Computed values

| formula | symmetry | system | method | remark | result |
|---|---|---|---|---|---|
| an O vacancy in amorphous Ga-Zn oxide (Ga:Zn = 1:5) | - | 150-atom sample no. 6 | HSE06 (relaxed in HSE06) + transition-state theory with r2SCAN prefactors | a learned potential made the glass; not checked against measurements; corrected for the glass's own relaxation | log10 of the effective defect diffusivity in cm²/s at 100 °C, Fermi level at the conduction band minimum, including trapping at charge 0 -18.6; log10 of the effective defect diffusivity in cm²/s at 200 °C, Fermi level at the conduction band minimum, including trapping at charge 0 -15.0; log10 of the effective defect diffusivity in cm²/s at 300 °C, Fermi level at the conduction band minimum, including trapping at charge 0 -12.6; log10 of the effective defect diffusivity in cm²/s at 400 °C, Fermi level at the conduction band minimum, including trapping at charge 0 -11.0 |
| gaseous SnMe2(vinyl) | - | name: dimethyl(vinyl)tin | binary-encounter-Bethe (BEB) theory on Hartree-Fock orbitals with an ωB97M-V threshold | not checked against measurements | maximum total electron ionization cross section σ_max 15.2 Å²; peak position of the electron-impact ionization cross section 66 eV |
| gas-phase dissociative ionization e⁻ + Al(SiMe3)Cl2 → AlCl2⁺ + SiMe3 + 2 e⁻ | - | - | B2GP-PLYP-D3(BJ)//ωB97X-D3(BJ) | not checked against measurements | 0 K thermochemical threshold energy 10.88 eV |
| isolated Zr atom on substrate-free 1H-TaS2 single layer with a through-thickness S divacancy, one S atom missing from each face at the same lateral site | - | adatom binding site, substrate supercell of 46 atoms | rev-vdW-DF2 | - | work function on the side with the atom 5.20 eV |
| layered hexagonal (held flat) GaN with In on 25% of the cation sites | - | stress-free, one quasi-random Ga36In12N48 cell | GGA-PBEsol | not checked against measurements | a-axis lattice constant 3.407 Å; cell length c 4.816 Å |
| β-Si3N4 | P63/m | C on N's site next to C on Si's site, charge 0, spin 1/2, on the N site with 3 Si at a mean 1.73 Å, about Cs symmetry, nucleus: Si with 3 N at 1.72 to 1.75 Å and 1 C at 1.86 Å, 1.86 Å from the atom with the most spin | HSE | the isotropic part lacks core polarization | isotropic HFCC of ²⁹Si 41.1 MHz; ²⁹Si anisotropic HFCC A_aniso (A∥ = A_iso + 2A_aniso) -1.70 MHz |
| aqueous cleavage of the Ge-S bond of Ge(OH)3-SGeH3 (a cluster model of sulfur-passivated germanium) by H2O2 (keeping its O-O bond) | - | 3 additional explicit H₂O, etchant at 1 mol L⁻¹, associative reaction path | PBE0-D3(BJ)/SMD//B3LYP-D4 | this method missed its lab check; the change with temperature is unreliable | per-bond log10 TST rate (rate in s⁻¹) for 1 M etchant at T = 80 °C -3.3 |
| otherwise clean Si(001)-2×1, with its top layer of Ge | - | reaction GeH2* → GeH* + H* (decomposition of an adsorbed fragment; the group's H moves to a surface Ge atom that is two bonds from its site) bridging the two atoms of one dimer (Ge and Ge), 2.36 nm² cell | RPBE//r2SCAN+rVV10 | r2SCAN+rVV10 missed its lab check on barriers; a lower path may exist; a state with two lone dangling bonds may have a lower, spin-polarized form | forward reaction barrier, Ea,fwd 0.95 eV; reverse activation barrier Ea(rev) 0.94 eV |
| YAG (Y3Al5O12) | Ia-3d | P interstitial (P(i)), chemical potentials referenced to the elemental phases | HSE | a lower state may be missing; the guest may have taken a host atom's site; not checked against measurements | defect formation energy at the valence band maximum (q = -3) 22.53 eV |
| H-terminated AlN(0001) | - | reaction SiH4(g) + H* → SiH3* + H2(g) (exchange with a surface group; the molecule's H atom bonds to the surface group's H atom, and the rest of the molecule stays on the surface) at a surface Al atom, θ_H = 0.75 ML, cell area 1.00 nm² | transition-state theory on HSE06-D3(BJ)//r2SCAN+rVV10 | not checked against measurements | log rate (base 10, s⁻¹ per free site) with the gas at 1 Torr as the initial state, at 1100 °C 2.7; log rate (base 10, s⁻¹ per free site) with the gas at 1 Torr as the initial state, at 1350 °C 2.9; log rate (base 10, s⁻¹ per free site) with the gas at 1 Torr as the initial state, at 1600 °C 3.1; log10 k_ads→TS (k in s⁻¹) at 1100 °C 8.1; log10 k_ads→TS (k in s⁻¹) at 1350 °C 8.7; log10 k_ads→TS (k in s⁻¹) at 1600 °C 9.1 |
| the reaction C2H4* → 2 CH2* on Si-terminated C54-TiSi2(111) | - | - | harmonic transition-state theory on r2SCAN+rVV10//rev-vdW-DF2 | the same calculation in rev-vdW-DF2 missed its lab check on barriers | log10 of the rate constant of the forward reaction in s⁻¹ at 200 °C -0.4; log10 of the rate constant of the forward reaction in s⁻¹ at 300 °C 2.1; log10 of the rate constant of the forward reaction in s⁻¹ at 400 °C 3.8; log10 of the reverse rate coefficient in s⁻¹ per surface site at 300 °C, for unit coverages of the reacting species 4.0; log10 of the reaction probability per gas-surface collision at 300 °C -6.6 |
| stepped 4H-SiC(0001) surface with bilayer steps, H-terminated except at the reaction site | - | reaction CH3* + H* → CH2* + H2(g) (elimination from an adsorbed fragment; the group's H leaves with the other site's H) at an atom of a step's edge and the lower terrace's nearest (C-CH3 and Si-H), surface cell area 2.62 nm² | transition-state theory on ωB97M-V//r2SCAN+rVV10 | not checked against measurements | log10 of the rate constant in s⁻¹ at 1100 °C 0.0; log10 of the rate constant in s⁻¹ at 1350 °C 2.0; log10 of the rate constant in s⁻¹ at 1600 °C 3.5 |